Calculated properties

| compound | system | functional | remark | result |
|---|---|---|---|---|
| bulk InAs (F-43m) in which 3.7% of the arsenic sites are occupied by silicon (impurity density 6.6×10²⁰ cm⁻³) | periodically repeated neutral impurity, at the pure host's r2SCAN+rVV10 lattice constants, SOC not included | HSE06 on r2SCAN geometries | not checked against measurements | number of free holes per dopant 1; calculated band gap of the undoped host 0.394 eV |
| GaAs (space group F-43m) doped with Si to 1.4×10²¹ cm⁻³ (6.25% substitution of As) | periodic neutral impurities, r2SCAN lattice of the undoped host, spin-orbit coupling neglected | HSE06 on r2SCAN geometries | not checked against measurements | number of free holes per dopant 1; calculated band gap of the undoped host 1.300 eV |
| Ga-site-doped GaN (P63mc, [Zn]/([Zn]+[Ga]) = 6.25%, N_Zn = 2.7×10²¹ cm⁻³) | periodic neutral impurities, r2SCAN lattice of the undoped host, spin-orbit coupling neglected | r2SCAN | not checked against measurements; one dopant per cell can't show mixed charge states | number of free holes per dopant 1 |
| 2H-MoS2 (P63/mmc) with As on 1% of the S sites (3.7×10²⁰ cm⁻³) | bulk layered crystal, periodic array of neutral dopants, at the undoped r2SCAN+rVV10 lattice, no spin-orbit coupling | LAK on r2SCAN+rVV10 geometries | not checked against measurements | number of free holes per dopant 1 |
| Ge (Fd-3m) with In on 0.463% of the Ge sites (2.0×10²⁰ cm⁻³) | periodic array of neutral dopants, at the undoped r2SCAN lattice, no spin-orbit coupling, conduction band edge taken at L | TASK on r2SCAN geometries | not checked against measurements | number of free holes per dopant 1 |
| Ga-doped 4H-SiC (P6₃mc, 1.3×10²¹ cm⁻³, 2.78% of Si sites substituted) | neutral impurity under periodic boundary conditions, hexagonal-layer site surrounded by 4 C, site-symmetry group 3m, cell held at the undoped r2SCAN lattice, without spin-orbit coupling | LAK on r2SCAN geometries | not checked against measurements; another form is close in energy, and other methods may prefer it | number of free holes per dopant 1 |
| bulk SiGe (F-43m) in which 3.12% of the germanium sites are occupied by indium (impurity density 7.3×10²⁰ cm⁻³) | ordered-alloy model without spin-orbit coupling, periodic arrangement of neutral dopant atoms, undoped bulk r2SCAN cell dimensions | LAK on r2SCAN geometries | not checked against measurements | number of free holes per dopant 1 |
| bulk GaAs (F-43m) in which 3.7% of the gallium sites are occupied by beryllium (impurity density 8.1×10²⁰ cm⁻³) | periodic neutral impurities, r2SCAN lattice of the undoped host, spin-orbit coupling neglected | TASK on r2SCAN geometries | not checked against measurements | number of free holes per dopant 1 |